DFT results

formula; symmetry; functional; result
Eu2Pt2O7; Fd-3m; r2SCAN meta-GGA; "Drude plasma energy ħΩ_p 0.70 eV; root mean square (RMS) electron velocity on the Fermi surface 0.76 ×10⁵ m/s; ρ·λ 101 ×10⁻¹⁶ Ω m²; transport spin polarization P_t 98 %"
Pt7Nd3Sb4; C2/m, No. 12; r2SCAN meta-GGA; "Drude plasma energy ħΩ_p 3.09 eV; root mean square (RMS) electron velocity on the Fermi surface 4.12 ×10⁵ m/s; ρ·λ 22.7 ×10⁻¹⁶ Ω m²; smallest intraband plasma frequency 2.23 eV; ħω_p (max) 3.88 eV; ρ_0λ along the best axis 15.3 ×10⁻¹⁶ Ω m²"
Sn3Gd8O8; C2/m, No. 12; r2SCAN meta-GGA; "Drude plasma energy ħΩ_p 2.94 eV; root mean square (RMS) electron velocity on the Fermi surface 11.1 ×10⁵ m/s; ρ·λ 63.2 ×10⁻¹⁶ Ω m²; smallest intraband plasma frequency 0.23 eV; ħω_p (max) 5.07 eV; ρ_0λ along the best axis 21.3 ×10⁻¹⁶ Ω m²"
ZrBiO4; Cmmm, No. 65; r2SCAN meta-GGA; "Drude plasma energy ħΩ_p 2.34 eV; root mean square (RMS) electron velocity on the Fermi surface 3.52 ×10⁵ m/s; ρ·λ 32.3 ×10⁻¹⁶ Ω m²; smallest intraband plasma frequency 0.98 eV; ħω_p (max) 2.81 eV; ρ_0λ along the best axis 22.4 ×10⁻¹⁶ Ω m²"
Sr2MgNbO6; Fm-3m; r2SCAN meta-GGA; "Drude plasma energy ħΩ_p 2.02 eV; root mean square (RMS) electron velocity on the Fermi surface 2.58 ×10⁵ m/s; ρ·λ 31.8 ×10⁻¹⁶ Ω m²; transport spin polarization P_t -100 %"
SrLaTi2O6; I-42m; r2SCAN+U; "Drude plasma energy ħΩ_p 2.67 eV; root mean square (RMS) electron velocity on the Fermi surface 4.17 ×10⁵ m/s; ρ·λ 28.7 ×10⁻¹⁶ Ω m²; smallest intraband plasma frequency 2.59 eV; ħω_p (max) 2.83 eV; ρ_0λ along the best axis 26.2 ×10⁻¹⁶ Ω m²"
Sc6MgIn; P4/mmm; r2SCAN meta-GGA; "Drude plasma energy ħΩ_p 2.60 eV; root mean square (RMS) electron velocity on the Fermi surface 2.68 ×10⁵ m/s; ρ·λ 21.8 ×10⁻¹⁶ Ω m²; smallest intraband plasma frequency 2.26 eV; ħω_p (max) 2.75 eV; ρ_0λ along the best axis 19.3 ×10⁻¹⁶ Ω m²"
SnYbLa; I4/mmm, No. 139; r2SCAN meta-GGA; "Drude plasma energy ħΩ_p 1.16 eV; root mean square (RMS) electron velocity on the Fermi surface 2.32 ×10⁵ m/s; ρ·λ 88.2 ×10⁻¹⁶ Ω m²; smallest intraband plasma frequency 1.08 eV; ħω_p (max) 1.20 eV; ρ_0λ along the best axis 86.3 ×10⁻¹⁶ Ω m²"
B2 RuHf; -; r2SCAN meta-GGA; "Drude plasma energy ħΩ_p 4.26 eV; root mean square (RMS) electron velocity on the Fermi surface 8.34 ×10⁵ m/s; ρ·λ 23.0 ×10⁻¹⁶ Ω m²"
Ti4Pd5Al; Pmmm; r2SCAN meta-GGA; "Drude plasma energy ħΩ_p 3.62 eV; root mean square (RMS) electron velocity on the Fermi surface 3.40 ×10⁵ m/s; ρ·λ 14.0 ×10⁻¹⁶ Ω m²; smallest intraband plasma frequency 2.03 eV; ħω_p (max) 4.42 eV; ρ_0λ along the best axis 9.95 ×10⁻¹⁶ Ω m²"
Ga5InRh6; Cmmm, No. 65; r2SCAN meta-GGA; "Drude plasma energy ħΩ_p 4.83 eV; root mean square (RMS) electron velocity on the Fermi surface 5.98 ×10⁵ m/s; ρ·λ 15.0 ×10⁻¹⁶ Ω m²; smallest intraband plasma frequency 4.76 eV; ħω_p (max) 4.89 eV; ρ_0λ along the best axis 14.5 ×10⁻¹⁶ Ω m²"
Ni2Co7Y3; R-3m, No. 166; r2SCAN meta-GGA; "Drude plasma energy ħΩ_p 3.20 eV; root mean square (RMS) electron velocity on the Fermi surface 2.61 ×10⁵ m/s; ρ·λ 15.0 ×10⁻¹⁶ Ω m²; smallest intraband plasma frequency 3.07 eV; ħω_p (max) 3.46 eV; ρ_0λ along the best axis 13.7 ×10⁻¹⁶ Ω m²"
Ga5Y4Ge2; P2/m, No. 10; r2SCAN meta-GGA; "Drude plasma energy ħΩ_p 3.82 eV; root mean square (RMS) electron velocity on the Fermi surface 5.18 ×10⁵ m/s; ρ·λ 18.8 ×10⁻¹⁶ Ω m²; smallest intraband plasma frequency 3.58 eV; ħω_p (max) 4.12 eV; ρ_0λ along the best axis 17.0 ×10⁻¹⁶ Ω m²"
Pt2Sc5Sb; I4/mcm, No. 140; r2SCAN meta-GGA; "Drude plasma energy ħΩ_p 1.52 eV; root mean square (RMS) electron velocity on the Fermi surface 1.83 ×10⁵ m/s; ρ·λ 43.4 ×10⁻¹⁶ Ω m²; smallest intraband plasma frequency 1.29 eV; ħω_p (max) 1.90 eV; ρ_0λ along the best axis 30.1 ×10⁻¹⁶ Ω m²"
AlMnSc2; P4/mmm, No. 123; r2SCAN meta-GGA; "Drude plasma energy ħΩ_p 3.87 eV; root mean square (RMS) electron velocity on the Fermi surface 3.93 ×10⁵ m/s; ρ·λ 14.3 ×10⁻¹⁶ Ω m²; smallest intraband plasma frequency 3.24 eV; ħω_p (max) 4.15 eV; ρ_0λ along the best axis 12.2 ×10⁻¹⁶ Ω m²"
CaRhSb2; R3m; r2SCAN+rVV10; "Drude plasma energy ħΩ_p 3.52 eV; root mean square (RMS) electron velocity on the Fermi surface 5.37 ×10⁵ m/s; ρ·λ 22.5 ×10⁻¹⁶ Ω m²; smallest intraband plasma frequency 2.65 eV; ħω_p (max) 3.88 eV; ρ_0λ along the best axis 18.1 ×10⁻¹⁶ Ω m²"